DFT results

Q: What does r²SCAN give for Nb3MnS6 (P6_322)?
A: The crystallographic density Dx is 4.73 g/cm^3, the formation energy with respect to competing phases is -25 meV atom⁻¹, the atomisation energy per atom is 5.35 eV atom⁻¹ and the total density of states (TDOS) at EF is 0.33 per eV per atom.
In the lab, it shows a density of 4.78 g/cm³ (X-ray).

Q: What does RPBE give for ScP2 (P2_1/c) (compare: mixture)?
A: The electronic band gap from the Hammer–Hansen–Nørskov (RPBE) functional is 0.00 eV.

Q: What does GGA-PBE give for Ni2CeSi2 (I4/mmm)?
A: The E_form is -0.81 eV atom⁻¹.

Q: What does r²SCAN give for lithium borohydride phase III?
A: The E_form is -0.35 eV atom⁻¹.
In experiments on LiBH4 (Pnma), the formation enthalpy is -190.8 kJ/mol (298 K).

Task: estimate the GGA-PBE result for OsMnCa2O6 (P2_1/c).
Answer: magnetic moment 0.10 μB/atom

Task: estimate the r²SCAN result for IrFeKF7 (Imma).
Answer: largest site-resolved magnetic moment 3.88 μ_B, μ_0M_s 0.00 T and energy gain of the FM state over the most stable alternative spin configuration -38 meV per magnetic atom

Task: estimate the r²SCAN result for AlGdCs2O4 (I-4).
Answer: calculated Eg^dir 4.00 eV

Q: What does PBEsol+DMFT at 600 K, paramagnetic give for tetragonal LiMnO2 (I41/amd)?
A: The largest equal-time local moment ⟨m_z²⟩^(1/2) from dynamical mean-field theory (DMFT) is 3.96 μ_B, the DMFT long-time local moment along one axis in the paramagnetic state, maximum over sites is 3.9 μ_B and the DMFT band gap in the paramagnetic phase is 2.3 eV.